Simulation summary

compound, space group, method, N(E) within ~0.4 eV of EF [states/eV per atom], near-EF spin polarization [%], maximum local spin moment [μ_B]
Fe5B2Sn, #140, PBEsol, 0.862, -42.20, 2.091